Computed values

Task: estimate the PBE+D3(BJ) result for a 2D sheet of orthorhombic VOF (Pmmn, No. 59) (2 layers) (remark: doubtful).
Answer: mean spacing of neighbouring layers 5.781 Å

Q: What does GLLB-SC give for the B1 MgSe (001) surface (16.3 Å film)?
A: The computed energy gap is 4.23 eV.
In the lab, bulk MgSe (zinc blende, F-43m) shows a band gap of 4.05 eV (300 K).

Task: estimate the DFT-LDA result for tetragonal Ba₄BiSb (I4mm, No. 107).
Answer: V/N 41.0 Å³/atom

Q: What does GGA-PBE give for the monoclinic FePdSi₂ (001) surface (P2₁, No. 4) (4.7 Å film) (remark: doubtful)?
A: The ionization potential (IP) is 4.78 eV.